When AlO (P4₁2₁2, no. 92) (same cell size and shape as GaO) is calculated with DSH, the calculated minimum vertical band gap is 5.197 eV.